Task: estimate the r2SCAN+rVV10 result for polar Pca2₁ ZrO₂ containing Gd on 6.25% of cation sites together with compensating O-site vacancies on 1.56% of O sites (lattice-matched to the polar phase's (001) plane under +2% biaxial strain, own minimum-energy orientation, cation disorder from a single Zr₃₀Gd₂O₆₃ SQS).
Answer: effective coordination number of Gd 6.9, mean bond length of Gd 2.338 Å, effective coordination number of Zr 6.5, mean bond length of Zr 2.150 Å, effective coordination number of O 3.3 and mean bond length of O 2.156 Å